Computed values

| crystal | symmetry | system | functional | remark | result |
|---|---|---|---|---|---|
| InNTi₃ | R3̄m | - | PBEsol+DMFT | - | maximum long-time d-shell magnetic moment in the paramagnetic phase 0.258 μ_B; largest instantaneous d-shell moment m_inst 1.620 μ_B; m*/m_band 1.325 |
| InNi₂U₂ | P4/mbm | aluminum at the indium position, substitution level 1/6 | GGA-PBEsol | - | electronic density of states near the Fermi level (within about 0.4 eV) 2.399 states/eV per atom; cell spin magnetic moment 13.27 μ_B; highest spin magnetic moment among all atomic sites 1.015 μ_B |
| (1 0 0) Ba₂PSbSn surface | P2₁/m | 7.4-Å-thick slab | TM | - | conduction band minimum below the vacuum level 2.47 eV |
| MnPd11 | Immm | - | r²SCAN | not the ground state | electronic density of states near the Fermi level (within about 0.4 eV) 1.124 states/eV per atom; spin polarization near the Fermi level -23.69 %; highest spin magnetic moment among all atomic sites 4.269 μ_B |
| Ba₂Ga₃Pt₄Sn | P4̄m2 | neutral platinum vacancy (site 1 of 3), 30-atom cell, chemical potentials of the pure elements | PET-MAD-S 1.6 (machine-learned potential) | - | formation enthalpy 1.14 eV |
| (1 0 0) InPd₂Y₂ surface | P4/mbm | 3.8-Å-thick slab | r²SCAN | - | surface energy σ 1.37 J/m2 |
| PtAg7 | Fm-3m | neutral N interstitial, 32-atom cell | r²SCAN | - | electronic density of states near the Fermi level (within about 0.4 eV) 0.268 states/eV per atom |
| (0 1 0) uranium monosilicide surface | Pnma | 3.5-Å-thick slab | GGA-PBEsol | - | surface energy σ 1.36 J/m2 |